Computed values

r2SCAN meta-GGA predicts that Pb$_{6}$STe$_{2}$Se$_{3}$ in C2/m has a ΔH$_{mix}$ relative to Pb$_{6}$STe$_{5}$ (C2/m) and Pb$_{6}$SSe$_{5}$ (C2/m) of 3.771 meV atom⁻¹.